Computed values

Compound & Space group & Case & Method & Remark & Result \\
\hline
orthorhombic SiS$_{2}$ & - & -4.5% (010) biaxial strain & WC & - & median energy of the optical transitions 7.267 eV \\
β-BiAgSe$_{2}$ & - & P = 1.5 GPa & WC & - & median energy of the optical transitions 2.206 eV \\
SnAg$_{2}$BeTe$_{3}$S & P1, #1 & - & r2SCAN & - & median energy of the optical transitions 3.754 eV \\
Ag$_{2}$MgGeSe$_{4}$ & C2, #5 & - & HSE06 & - & median energy of the optical transitions 5.994 eV \\
Zn$_{2}$AgCu$_{3}$Si$_{2}$Te$_{8}$ & C2, #5 & +1% biaxial strain parallel to (010), zero out-of-plane strain & PBEsol & - & median energy of the optical transitions 2.888 eV; energy relative to the unstrained cell 1.906 meV/atom; mean in-plane stress, positive in tension 1.162 GPa \\
intermetallic Zr$_{4}$Au$_{4}$AlGa$_{3}$ & P-43m, #215 & +3% uniaxial deformation along [001] & HSE06+BSE & - & median energy of the optical transitions 2.537 eV \\
WTeO$_{6}$ & P-3, #147 & - & PBEsol & - & median energy of the optical transitions 4.442 eV; energy relative to the R-3 order -6.051 meV/atom \\
Ga$_{5}$Sb$_{3}$As$_{2}$ & C2, #5 & - & r2SCAN & - & median energy of the optical transitions 3.439 eV \\
ZrHf$_{2}$SiS$_{8}$ & P-42m, #111 & - & GAM & - & median energy of the optical transitions 4.128 eV \\
ScHSSe & Cmc21 & - & HSE06+D3(BJ) & doubtful: the result may have an error that comes from the set-up or the analysis & median energy of the optical transitions 6.055 eV \\
Pb$_{3}$MgSe$_{3}$Te & Pmm2, #25 & - & PBEsol & - & median energy of the optical transitions 2.442 eV \\
body-centered cubic Ag$_{3}$PO$_{4}$ & - & - & SCAN & - & median energy of the optical transitions 8.120 eV \\